{"compound": "orthorhombic antimony selenide", "system": "Ge atom occupying a Sb lattice site, Wyckoff position 4c, coordinated by 6 Se at an average distance of 2.95 Å", "method": "r2SCAN+rVV10", "minimum Ge–Se interatomic distance in charge state +3 [Å]": 2.33, "off-center distance of the Ge dopant, charge state +3 [Å]": 0.94}